When tetragonal Al₂GaP₂As (space group I4mm, No. 107) (+0.5% biaxial strain in the (110) plane) is calculated with PET-OMAD-S (machine-learned potential), the energy relative to the unstrained cell is 0.558 meV/atom and the mean in-plane stress, positive in tension is 1.038 GPa.
When monoclinic In₃Ga₄SbAs₆ (space group Cm, No. 8) (+1% biaxial strain in the (001) plane) is calculated with PET-OMat-S (machine-learned potential), the energy relative to the unstrained cell is 1.793 meV/atom and the mean in-plane stress, positive in tension is 1.056 GPa.